{"compound": "pristine (001) facet of C54-type TiSi₂", "system": "O atom (bonded to 2 Si and Ti of the surface) of reacted O2 (split into 2 × O (on Si and Ti)), adsorption density 0.64 nm⁻²", "method": "r2SCAN+rVV10", "remark": "the thin slab distorts; the surface is metastable, as it has a lower form; other products may be lower", "closest O–Si contact distance to the surface [Å]": 1.74, "longest O–Si(surf) bond length [Å]": 1.77, "O–Ti bond length to the surface [Å]": 2.08, "height above the topmost non-hydrogen atom of the adsorbate-free surface [Å]": 0.8}